{"formula": "AsHf2Se2Tl", "sg": "#164", "xc": "r²SCAN+rVV10", "remark": "with spin-orbit coupling", "formation energy with respect to competing phases [meV/atom]": 51}
{"formula": "Au9N16Ti24", "sg": "#8", "xc": "DFT-r2SCAN", "formation energy with respect to competing phases [meV/atom]": 61, "crystal binding energy relative to isolated atoms [eV atom⁻¹]": 5.90, "D(EF) [per eV per atom]": 0.55}
{"formula": "CdGe2Li4Se6Te", "sg": "#9", "xc": "DFT-r2SCAN", "formation energy with respect to competing phases [meV/atom]": 12, "crystal binding energy relative to isolated atoms [eV atom⁻¹]": 3.18}
{"formula": "Bi3C2Hf4Tl", "sg": "#164", "xc": "DFT-r2SCAN", "remark": "with spin-orbit coupling", "formation energy with respect to competing phases [meV/atom]": 54}
{"formula": "Au2Ti6N5", "sg": "R-3m", "xc": "DFT-r2SCAN", "formation energy with respect to competing phases [meV/atom]": 27, "D(EF) [per eV per atom]": 0.56}
{"formula": "IMo2TaTe5", "sg": "#59", "xc": "r²SCAN+rVV10", "remark": "with spin-orbit coupling", "formation energy with respect to competing phases [meV/atom]": 43}
{"formula": "FeGe16Si6O44(PO4)", "sg": "P1", "xc": "DFT-r2SCAN", "formation energy with respect to competing phases [meV/atom]": 62}
{"formula": "Tl2In2SiS6", "sg": "I4/mcm", "xc": "r²SCAN+rVV10", "formation energy with respect to competing phases [meV/atom]": 42}
{"formula": "Al14KTe2Th6Y2", "sg": "#187", "xc": "DFT-r2SCAN", "remark": "with spin-orbit coupling", "formation energy with respect to competing phases [meV/atom]": 41}
{"formula": "ordered Ga0.5Al0.5GeTe0.25Se0.75", "sg": "#160", "xc": "r²SCAN+rVV10", "formation energy with respect to competing phases [meV/atom]": 36, "crystal binding energy relative to isolated atoms [eV atom⁻¹]": 3.82}
{"formula": "Mn6O25Ti8", "sg": "#221", "xc": "r²SCAN+rVV10", "formation energy with respect to competing phases [meV/atom]": 153}
{"formula": "Ir6In3SbS4", "sg": "P2/m", "xc": "DFT-HSE06", "remark": "with spin-orbit coupling", "formation energy with respect to competing phases [meV/atom]": 41}
{"formula": "Ag5CuPt3", "sg": "#63", "xc": "r²SCAN+rVV10", "remark": "with spin-orbit coupling", "formation energy with respect to competing phases [meV/atom]": 82}
{"formula": "Nd7O24Ru8Th", "sg": "#6", "xc": "DFT-r2SCAN", "formation energy with respect to competing phases [meV/atom]": 74, "D(EF) [per eV per atom]": 0.09}
{"formula": "AlFe3SbTa2", "sg": "#62", "xc": "DFT-r2SCAN", "formation energy with respect to competing phases [meV/atom]": 101}
{"formula": "Al10Ca4IrLa6Pd39", "sg": "#25", "xc": "DFT-r2SCAN", "formation energy with respect to competing phases [meV/atom]": 26, "D(EF) [per eV per atom]": 0.25}